tetragonal ScPd₅Te (space group P4/mmm, #123), Cl(Te), 1/4 substitution by r2SCAN -> lattice parameter a 4.038 Å, c-axis length 7.438 Å, doped-site bond distance d_avg, averaged over the 8 nearest neighbours 2.716 Å, relative variation of the volume per atom -0.629 %
Rh2PtNi (space group P4/mmm), Al substituting for Ni, 1 in 8 by r2SCAN -> lattice parameter a 3.776 Å, c-axis length 3.804 Å, doped-site bond distance d_avg, averaged over the 12 nearest neighbours 2.689 Å, relative variation of the volume per atom 0.415 %
Cd3HgSeTe3 (space group P1), S substituting for Te (site 1 of 3), 1 in 12 by r2SCAN -> lattice parameter a 4.545 Å, unit-cell edge length b 7.847 Å, c-axis length 7.857 Å, doped-site bond distance d_avg, averaged over the 4 nearest neighbours 2.577 Å, relative variation of the volume per atom -2.048 %
hexagonal Hf₅CuSb₃ (space group P6₃/mcm, #193), Bi(Sb), 1/12 substitution by r2SCAN -> lattice parameter a 8.549 Å, c-axis length 5.731 Å, doped-site bond distance d_avg, averaged over the 9 nearest neighbours 3.039 Å, relative variation of the volume per atom 0.489 %
orthorhombic Cd₂GeAs₄ (space group Pnma, #62), In(Cd), 1/8 substitution by r2SCAN -> lattice parameter a 7.330 Å, unit-cell edge length b 7.506 Å, c-axis length 12.72 Å, doped-site bond distance d_avg, averaged over the 4 nearest neighbours 2.719 Å, relative variation of the volume per atom 0.784 %
monoclinic HfRuCo₂B (space group P2/m, #10) by PBEsol -> lattice parameter a 3.848 Å, unit-cell edge length b 3.848 Å, c-axis length 4.041 Å
LaNi₂Ga, thin (10-10)-oriented layer, thickness: approx. 11 Å, indexing: ordered cell by PBEsol -> lattice parameter a 4.155 Å, unit-cell edge length b 9.467 Å, nearest-neighbor distance averaged over all atoms 2.480 Å, geometric thickness (center to center of the outermost atoms) 9.352 Å
trigonal Hf₄S₄Se₃Te (space group P3m1, #156) by r2SCAN+D3(BJ) -> lattice parameter a 3.710 Å, c-axis length 24.55 Å
stannite Cu₂HgGeS₄ (space group I-42m, #121), Pt(Cu), with 25% platinum by r2SCAN -> lattice parameter a 5.509 Å, c-axis length 10.67 Å, doped-site bond distance d_avg, averaged over the 4 nearest neighbours 2.359 Å, relative variation of the volume per atom 1.743 %
Sn5Ge7 (space group P-4m2), B substituting for Ge (site 4 of 4), 1 in 14 by r2SCAN -> lattice parameter a 4.195 Å, c-axis length 18.19 Å, doped-site bond distance d_avg, averaged over the 4 nearest neighbours 2.313 Å, relative variation of the volume per atom -4.069 %
tetragonal MnAgIn₂Te₄ (space group I-42m, #121), Cd(In), 1/8 substitution by PBEsol -> lattice parameter a 6.450 Å, c-axis length 12.60 Å, doped-site bond distance d_avg, averaged over the 4 nearest neighbours 2.818 Å, relative variation of the volume per atom -0.476 %
monoclinic Cd₄Zn₂Se₅Te (space group Cm, #8) by r2SCAN -> lattice parameter a 15.84 Å, unit-cell edge length b 4.266 Å, c-axis length 10.21 Å
trigonal HfMoAs (space group P31m, #157) by r2SCAN -> lattice parameter a 7.088 Å, c-axis length 3.475 Å
chalcopyrite magnesium germanium phosphide, Si(Ge), 1/10 substitution by r2SCAN -> lattice parameter a 5.761 Å, c-axis length 10.57 Å, doped-site bond distance d_avg, averaged over the 4 nearest neighbours 2.257 Å, relative variation of the volume per atom -0.558 %
rhombohedral Sn₂Ge₃Te₅ (space group R3m, #160), Ga(Ge) (site 1 of 3), with 16.7% gallium by r2SCAN+rVV10 -> lattice parameter a 4.262 Å, c-axis length 54.58 Å, doped-site bond distance d_avg, averaged over the 6 nearest neighbours 3.029 Å, relative variation of the volume per atom -1.547 %
Mg2AlTaN4 (space group Pmn21), O substituting for N (site 3 of 3), 1 in 16 by r2SCAN -> lattice parameter a 6.641 Å, unit-cell edge length b 5.790 Å, c-axis length 5.135 Å, doped-site bond distance d_avg, averaged over the 4 nearest neighbours 2.044 Å, relative variation of the volume per atom 0.082 %